We ran r²SCAN on ordered Hf₀.₅Zr₀.₅B₂ in Immm and found that its states at the Fermi level per eV per atom of its element (Hf 5d) is 0.19, its states at the Fermi level per eV per atom of its element (Zr 4d) is 0.21 and its states at the Fermi level per eV per atom of its element (B 2p) is 0.036.
We ran r²SCAN on La₃Zn₃Ge₂ in Cmcm and found that its colour CIELAB (L*) is 74, its colour CIELAB (a*) is 0.00, its colour CIELAB (b*) is 2 and its colour CIELAB (C*) is 2.
We ran r²SCAN on PdTcF₆ in R3̄ and found that its field gradient Vzz (Tc) is -1.17 ×10²¹ V/m², its field gradient's asymmetry (Tc) is 0.00, its quadrupole coupling size (Tc) is 3.65 MHz, its highest NQR line (Tc) is 0.609 MHz, its field gradient Vzz (F) is 12.6 ×10²¹ V/m² and its field gradient's asymmetry (F) is 0.45.
When VOF₃ in P4₁ is calculated with r²SCAN, the quadrupole coupling size (O) is 1.38 MHz and the highest NQR line (O) is 0.374 MHz.
When ThRuAl in Pnma is calculated with r²SCAN, the nearest neighbours (Ru–Al) is 2.64 Å and the nearest neighbours (Th–Ru) is 2.95 Å.
When Ca₆Ge₂ON in Fm3̄m is calculated with r²SCAN, the absorption of a small sphere in water (400 to 700 nm) is 7.0 μm²/μm³ and the absorption of a small sphere in water (700 to 1350 nm) is 11 μm²/μm³.
When Bi₆FeNb₃O₁₈ in P1 is calculated with r2SCAN+U shifted to the HSE06 gap, the refractive index at 589 nm (at 24° from c) is 2.40, the refractive index at 589 nm (at 20° from b) is 2.42 and the refractive index at 589 nm (at 9° from a) is 2.46.
We ran r²SCAN on Sc₅RhIr₄ in P4/mmm and found that its energy of formation is -1.11 eV per atom.